Computed values

* Al2Ag3PdZr2 (P3m1, trigonal): hybrid DFT (HSE06) electronic DOS in a window of about ±0.2 eV centered on the Fermi energy 0.347 states/eV per atom
* NiCo2Nb3Si3 (P3m1, trigonal), uniaxially strained by +2% along [0001]: SCAN electronic DOS in a window of about ±0.2 eV centered on the Fermi energy 0.321 states/eV per atom, strain energy E_s 3.558 meV/atom, uniaxial stress σ (positive in tension) 3.725 GPa